First-principles data

crystal, symmetry, method, remark, result
ordered Cs0.2Na0.8H, C2/m, DFT (LDA), -, hole mass (harmonic mean over directions) 1.230 m_e
LaTlSe2, R-3m, DFT (PBEsol), -, hole mass (harmonic mean over directions) 0.318 m_e; shear modulus (Hill average) 20.90 GPa; Young's modulus (Hill average) 53.47 GPa; elastic constant C11 70.23 GPa; elastic constant C12 23.21 GPa
NaGaSi, P6_3/mmc, DFT (r2SCAN), doubtful, hole mass (harmonic mean over directions) 0.195 m_e
RbAuS2, P4/mbm, BEEF-vdW, doubtful, hole mass (harmonic mean over directions) 6.171 m_e
K2InH5, P4/mmm, PBEsol+D3(BJ), -, hole mass (harmonic mean over directions) 0.581 m_e; shear modulus (Hill average) 12.97 GPa; Young's modulus (Hill average) 32.10 GPa; elastic constant C11 39.87 GPa; elastic constant C12 0.15 GPa
HgGa2Se2, R-3m, MS2, -, hole mass (harmonic mean over directions) 0.906 m_e
AgCaAsS4, I-4, AM05, -, hole mass (harmonic mean over directions) 2.051 m_e
CsNa2LaCl6, R3, HISS, doubtful, hole mass (harmonic mean over directions) 2.732 m_e